La<sub>3</sub>Mg<sub>3</sub>Y<sub>2</sub> (space group Immm); r²SCAN; states at the Fermi level per eV per atom of its element (La 5d): 1.55; states at the Fermi level per eV per atom of its element (La 4f): 0.15; states at the Fermi level per eV per atom of its element (Y 4d): 1.32
Mg<sub>4</sub>Zr (space group I4/mmm); r²SCAN; states at the Fermi level per eV per atom of its element (Zr 4d): 1.36
CaCu6Ga6 (space group Immm); r²SCAN; states at the Fermi level per eV per atom of its element (Ca 3d): 0.49; states at the Fermi level per eV per atom of its element (Cu 3d): 0.11; states at the Fermi level per eV per atom of its element (Ga 4s): 0.054; states at the Fermi level per eV per atom of its element (Ga 4p): 0.31
La4IrSe3 (space group Cmmm); r2SCAN+rVV10; states at the Fermi level per eV per atom of its element (La 5d): 1.10; states at the Fermi level per eV per atom of its element (La 4f): 0.12; states at the Fermi level per eV per atom of its element (Ir 5d): 0.31; states at the Fermi level per eV per atom of its element (Se 4p): 0.086
Co4PdSe8 (space group F-43m); r²SCAN; states at the Fermi level per eV per atom of its element (Co 3d): 0.41; states at the Fermi level per eV per atom of its element (Pd 4d): 0.56; states at the Fermi level per eV per atom of its element (Se 4p): 0.33
Ge<sub>2</sub>SnTe<sub>3</sub>Y<sub>6</sub> (space group C2/m); r2SCAN+rVV10; states at the Fermi level per eV per atom of its element (Y 4d): 0.16; states at the Fermi level per eV per atom of its element (Sn 5s): 0.00; states at the Fermi level per eV per atom of its element (Sn 5p): 0.21; states at the Fermi level per eV per atom of its element (Ge 4s): 0.00; states at the Fermi level per eV per atom of its element (Ge 4p): 0.095; states at the Fermi level per eV per atom of its element (Te 5s): 0.001
LaScIr (space group P4/nmm); r²SCAN; states at the Fermi level per eV per atom of its element (La 5d): 1.39; states at the Fermi level per eV per atom of its element (La 4f): 0.080; states at the Fermi level per eV per atom of its element (Sc 3d): 0.91; states at the Fermi level per eV per atom of its element (Ir 5d): 0.30
V2CuAl (space group I4/mmm); r²SCAN; states at the Fermi level per eV per atom of its element (V 3d): 0.78; states at the Fermi level per eV per atom of its element (Cu 3d): 0.13; states at the Fermi level per eV per atom of its element (Al 3p): 0.18
Ag<sub>3</sub>ScY<sub>4</sub> (space group Pmmm); r²SCAN; states at the Fermi level per eV per atom of its element (Y 4d): 0.93; states at the Fermi level per eV per atom of its element (Sc 3d): 1.61; states at the Fermi level per eV per atom of its element (Ag 4d): 0.057
CoIr (space group R-3m); r²SCAN; states at the Fermi level per eV per atom of its element (Co 3d): 1.34; states at the Fermi level per eV per atom of its element (Ir 5d): 0.66
CoP<sub>4</sub> (space group P2<sub>1</sub>/c); r²SCAN; states at the Fermi level per eV per atom of its element (Co 3d): 0.096; states at the Fermi level per eV per atom of its element (P 3p): 0.032
GaLa<sub>2</sub>Ni<sub>16</sub> (space group R3m); r²SCAN; states at the Fermi level per eV per atom of its element (La 5d): 0.31; states at the Fermi level per eV per atom of its element (La 4f): 0.046; states at the Fermi level per eV per atom of its element (Ni 3d): 1.05; states at the Fermi level per eV per atom of its element (Ga 4s): 0.13; states at the Fermi level per eV per atom of its element (Ga 4p): 0.25
Al<sub>3</sub>IrNi<sub>2</sub>Zr<sub>3</sub> (space group P-62m); r²SCAN; states at the Fermi level per eV per atom of its element (Zr 4d): 0.90; states at the Fermi level per eV per atom of its element (Ni 3d): 0.44; states at the Fermi level per eV per atom of its element (Ir 5d): 0.37; states at the Fermi level per eV per atom of its element (Al 3p): 0.42
Ag<sub>2</sub>BaMg<sub>5</sub> (space group Immm); r²SCAN; states at the Fermi level per eV per atom of its element (Ba 5d): 1.44; states at the Fermi level per eV per atom of its element (Ag 4d): 0.028
PaTe<sub>6</sub>Tl<sub>3</sub>U<sub>2</sub> (space group C2/m); r2SCAN+rVV10; states at the Fermi level per eV per atom of its element (Tl 6s): 0.002; states at the Fermi level per eV per atom of its element (Tl 6p): 0.021; states at the Fermi level per eV per atom of its element (Pa 6d): 0.21; states at the Fermi level per eV per atom of its element (Pa 5f): 1.44; states at the Fermi level per eV per atom of its element (U 6d): 0.34; states at the Fermi level per eV per atom of its element (U 5f): 0.21
Mg2HfAu3 (space group P4/mmm); r²SCAN; states at the Fermi level per eV per atom of its element (Hf 5d): 1.03; states at the Fermi level per eV per atom of its element (Au 5d): 0.078